Compound, Case, Method, Remark, A_iso(¹⁷⁷Hf) [MHz], ¹⁷⁷Hf dipolar HFC A_dip (A∥ = A_iso + 2A_dip) [MHz]
m-hafnium oxide, "N_i-Nb_Hf complex, charge -1, spin 1/2, about C1 symmetry, nucleus: Hf with 7 O at 2.03 to 2.86 Å and 1 N at 2.18 Å, 3.53 Å from the atom with the most spin", r²SCAN on HSE06 geometries, hardly checked against measurements for such a metal; this charge is never the stable one; the isotropic part lacks core polarization, 28.6, 0.61